According to LAK on r2SCAN geometries, a Zn atom (bonded to 4 O; 2.51 Å from the defect) at an O vacancy holding one H (charge +1; as H on metal; the missing O was bonded to 3 In and 1 Zn; nearest metals In at 2.0 Å, In at 2.3 Å, In at 2.5 Å, Zn at 2.6 Å and Zn at 2.6 Å) in amorphous In-Zn oxide (In:Zn = 1:1) (remark: such values missed their lab check; a learned potential made the glass) has a ⁶⁷Zn NMR quadrupolar coupling parameter C_Q of 40.9 MHz. At the PBE0-D3(BJ) level, the gas-phase reaction AlCl3 + HF → AlFCl2 + HCl shows a reaction enthalpy at 298 K of -16.9 kJ/mol and a reaction entropy at 298 K and 1 bar of 11 J/(mol K). At the RPBE on r2SCAN geometries level, slip by 1/2[1-10] on (111) in Cu3Pt [Pm-3m] (between atomic planes 2.13 Å apart) (remark: not checked against measurements) shows an unstable stacking fault energy γ_usf with in-plane relaxation also allowed of 252 mJ/m². According to HSE, La-doped, O-deficient tetragonal Hf0.5Zr0.5O2 (P42/nmc) with La on 12.5% of cation sites and compensating vacancies on 3.12% of O sites (stress-free, Hf14Zr14La4O62 SQS supercell, one configuration) (remark: not checked against measurements; the tetragonal cell is distorted, and is tetragonal only on average) has a shortest pseudocubic lattice parameter of 5.165 Å, a pseudocubic lattice parameter b_pc, with a_pc ≤ b_pc ≤ c_pc of 5.175 Å and a long-axis lattice parameter of the pseudocubic cell of 5.181 Å. According to HSE06 on r2SCAN geometries, a Zn atom (neighbours O at 1.93, 1.97, 2.00 and 2.13 Å; nearest metal Zn at 3.00 Å; 4.0 Å from the defect) at interstitial H (charge 0; as H on metal; nearest metals Zn at 1.7 Å, In at 2.1 Å, In at 3.0 Å, In at 3.1 Å and In at 3.2 Å) in amorphous In-Zn-O with In:Zn = 5:1 (remark: a learned potential made the glass; the structure isn't a minimum in HSE06; this form is never the stable one in HSE06) has an integrated s spin density within the atom's PAW sphere of -0.002 electrons, an α minus β p-electron population in the atom's PAW sphere of 0.005 electrons and an on-site d spin population (PAW sphere) of 0.012 electrons. According to transition-state theory on ωB97M-V//r2SCAN+rVV10, the reaction Ru(EtCp)* + H2 → RuH(EtCp)* + H* (with that H on an atom that held the fragment) on amorphous Si3N4 with 4.3 NH2 and 4.3 NH per nm², carrying the product of N-H* + Ru(EtCp)(dmpd) → N-Ru(EtCp)* + Hdmpd (10 Pa gas pressure, 1.16 nm² cell) (remark: not checked against measurements; a higher saddle may lie on the way; an unconfirmed saddle; from a constrained structure, not a true saddle; its edge-sharing tetrahedra may be unusually reactive; one patch of a glass that a learned potential made; the precursor's own reaction is doubtful; the reference surface relaxed to a lower form; the slab has a lower form) has a common logarithm of the rate coefficient for the reverse process (per second) at 250 °C of 4.5. At the PBE0-D3(BJ)//ωB97X-D3(BJ) level, the dissociative attachment of a free electron to MoO2ClI (gas phase, products MoO2Cl⁻ and I) (remark: not checked against measurements; a ground state's spin is unsure) shows a 0 K thermochemical threshold energy of 0.43 eV. According to GGA-PBEsol, rock salt TiC (remark: not checked against measurements) has a ballistic-limit conductance per cross-sectional area, current crossing the (001) plane of 0.306 ×10¹⁵ S/m², a ballistic-limit conductance per cross-sectional area, current crossing the (110) plane of 0.321 ×10¹⁵ S/m², a ballistic-limit conductance per cross-sectional area, current crossing the (111) plane of 0.329 ×10¹⁵ S/m² and a mean ballistic G/A, averaged over all planes of 0.321 ×10¹⁵ S/m². According to r²SCAN, V_Si at the 30° Shockley partial dislocation line in Si [Fd-3m] (Burgers vector 1/6⟨112⟩, line along ⟨110⟩, glide plane (111), core structure: glide set, with its core atoms paired along the line, one defect per 15.4 Å of line) has a distance of the lowest-energy site from the dislocation core centre, charge state 0 of 2.0 Å and an excess Voronoi volume, in the undecorated dislocation core, of the lowest-energy site for defect charge 0 of 8.2 %. According to HSE06 ΔSCF on r2SCAN+rVV10 geometries, a surface O atom (bonded to 2 Al, and to Si of the adsorbate; 0.2 Å above the adsorbate-free surface's top heavy atom) beside intact adsorbed trisilylamine on bare alpha-Al2O3 (0001) (at a coverage of 0.73/nm²) (remark: its lab check passed, but had no case like this; at best metastable, as a reacted form is lower) has an O 1s binding energy (referenced to the vacuum level of the adsorbate-free surface, calibrated to one measured line) of 537.00 eV and a binding energy offset of the oxygen 1s photoemission peak from the substrate's own peak of 1.76 eV. According to rev-vdW-DF2 on r2SCAN+rVV10 geometries, one NH3 molecule in hydrogenated amorphous silicon, with 10% H (modelled as H12Si108) (at one cell's lowest site, centred 2.64 Å from the nearest atom of the undisturbed glass, closest contact H to H 1.87 Å) (remark: not checked against measurements; a learned potential made the glass; bonds of the glass change; counted from a lower form of the glass) has an E_sol (vs. free gas, < 0 if bound) of -1.02 eV. According to r²SCAN, B bound to the Ti vacancy in TiN [Fm-3m] (B in 3-fold N coordination) has a B Bader charge of 2.14 e and a V_Bader(B) of 2.3 Å^3. At the B3LYP-D4/C-PCM level, the first intermediate in the aqueous cleavage of the Si-Ge bond of SiH2F-GeH3 (a cluster model of SiGe) by HF (3 further explicit waters, etchant at 1 mol/L, associative path; at this point: adduct) shows an internuclear distance of the scissile Si–Ge bond to the leaving group of 2.402 Å. At the ωB97M-V/SMD//B3LYP-D4 with 12 explicit outer waters plus a DLPNO-CCSD(T) correction found without them level, the ligand substitution reaction [In(H2O)6]³⁺ + C2H3N3 → [In(C2H3N3)(H2O)5]³⁺ + H2O in water (ligand, in any protonation state: 1,2,3-triazole) (remark: the same calculation in ωB97M-V/SMD missed its lab check; the method's mean absolute error on like measurements is 2.3 log units) shows a common logarithm of the equilibrium binding constant at 25 °C of 3.3. At the harmonic transition-state theory on RPBE//rev-vdW-DF2 level, CHCHCO* → CCHCO* + H* on Rh(111) shows a log10 k_fwd (s⁻¹) at 200 °C of 8.1, a log10 k_fwd (s⁻¹) at 300 °C of 9.0, a log10 k_fwd (s⁻¹) at 400 °C of 9.6 and a common logarithm of the rate constant of the back reaction in s⁻¹ per site, at 300 °C and unit coverages of 8.4. At the r2SCAN-D4/SMD//B3LYP-D4 level, the aqueous cleavage of the Si-Si bond of SiH(OSiH3)(SiH3)-SiH3 (a cluster model of silicon's native oxide) by OH⁻ (3 further explicit waters, etchant at 1 mol/L, associative path) (remark: this method missed its lab check; the change with temperature is unreliable; rough, as its top isn't a saddle) shows a log₁₀(k_TST/s⁻¹) per bond (80 °C, [etchant] = 1 M) of 6.7. According to transition-state theory on ωB97M(2)//PBE0-D3(BJ), the gas-phase reaction BiH2Ph → BiH + C6H6 (remark: not checked against measurements; the products need a change of spin) has a log10 k∞ (s⁻¹) at 200 °C of -0.8, a log10 k∞ (s⁻¹) at 300 °C of 1.6 and a log10 k∞ (s⁻¹) at 400 °C of 3.3. According to a mean-field microkinetic model on RPBE//rev-vdW-DF2 (worse than guessing on published processes), the (MeCp)Ir(CHD)–purge–H2–purge sequence for thermal ALD of Ir on Ir(211) (doses: 10 Pa for 2 s then 100 Pa for 10 s, with 5 s purges, chd: 1,3-cyclohexadiene) (remark: this model missed its lab check; every site acts as a step edge in the model; the precursor already loosens a ligand as it lands; the model has no sink for the precursor's carbon, so any that stays limits growth; self-limited growth) has a net Ir atom uptake per ALD cycle at 200 °C of 1.2 atoms/nm², a net Ir atom uptake per ALD cycle at 300 °C of 3.0 atoms/nm² and a net Ir atom uptake per ALD cycle at 400 °C of 2.1 atoms/nm². At the rev-vdW-DF2 level, Ta(HBr)(NH2)Br3 on N-terminated ε-TaN(10-11) shows a nearest surface N distance from adsorbate Ta of 2.17 Å, a shortest Ta-Ta bond length at the adsorbate/surface interface of 2.84 Å, a nearest surface Ta distance from adsorbate Br of 2.64 Å, a nearest surface Ta distance from adsorbate N of 2.16 Å, a d_max(Ta-Br) within the adsorbate of 3.10 Å and a Br–H bond distance in the adsorbate of 1.45 Å. According to HSE06 (partly with r2SCAN force constants) + T-matrix and Boltzmann transport, molybdenum replacing zinc (Mo_Zn) in wurtzite ZnO [P63mc] (defect charge +4, concentration 1e20 cm⁻³, carrier-phonon scattering not included) (remark: the same calculation in r2SCAN missed its lab check on dopants that give free carriers; the defect's scattering is probably a little low; the change in the bonds probably reaches beyond the atoms calculated; rough, as an atom is too loosely held to be harmonic) has an in-plane (⊥ c) lattice thermal conductivity at 300 K of 18.8 W/m·K and a κ_ph(300 K) along c of 18.7 W/m·K. According to HSE06 on r2SCAN geometries, an In atom (bonded to 6 O; 2.65 Å from the defect) at interstitial H (charge -1; as a hydroxyl; nearest metals Zn at 2.6 Å, In at 2.7 Å, In at 2.7 Å, In at 2.7 Å and In at 2.9 Å) in amorphous InGaZnO4 cooled from the melt at 270 K/ps (remark: such values missed their lab check, which had only other elements; a learned potential made the glass; it may ionize in a larger cell; metals trap two of the electrons, and in HSE06 such forms are almost never as stable as charge +1) has a C_Q (e²qQ/h) of ¹¹⁵In of -162 MHz. At the RPBE//rev-vdW-DF2 level, the reaction 57/4 Mo3Si(s) + MoH2Cp2(g) → 19/4 Mo5Si3(s) + 10 Mo2C(s) + 6 H2(g) (remark: this method missed its lab check, putting depositions too far uphill) shows a ΔE_elec of reaction of -1.16 eV, a Gibbs free energy change at 200 °C for gaseous reactants and products each at 1 bar of -5.41 eV, a Gibbs free energy change at 300 °C for gaseous reactants and products each at 1 bar of -6.03 eV and a Gibbs free energy change at 400 °C for gaseous reactants and products each at 1 bar of -6.66 eV. According to GGA-PBEsol, TiO2 (anatase, 12 f.u.) with 2 of the Ti sites occupied by Er and 1 of the O sites vacant (energetically preferred among sampled configurations, mechanically free, P1 structure, axes a ≤ b of the anatase parent cell) (remark: not checked against measurements) has a lattice parameter a of 3.782 Å, a lattice constant b of 3.882 Å, a cell parameter along the c axis of 9.989 Å, a V per formula unit of 36.65 Å^3 and a maximum deviation of the cell angles from 90° of 0.5 deg. According to r²SCAN, an O atom (bonded to 3 Ga and 1 Zn at 1.95 to 2.25 Å) in amorphous Ga-Zn-O with Ga:Zn = 5:1 (quenched sample no. 1, free of defects) (remark: such values missed their lab check; a learned potential made the glass; the sign means little, as η is near 1) has a C_Q(¹⁷O) of -2.72 MHz and an electric field gradient asymmetry parameter of 0.92.